Calculated properties

Within r²SCAN+rVV10, bis(ethylcyclopentadienyl)ruthenium adsorbed on a full inhibitor layer of butylphosphonic acid (bound by BuPO3H2 → PC4H10O3* + ½ H2; 5.7 per nm²), less one molecule per cell, on bare Ru(0001) (1.57 nm² cell) (remark: the reference layer relaxed to a lower form) is found to have a shortest intermolecular H···H contact (molecule to inhibitor) of 2.12 Å, a precursor Ru height relative to the top of the undisturbed layer (highest heavy atom) of 2.4 Å and a net QTAIM (Bader) charge of the adsorbed species of 0.01 e.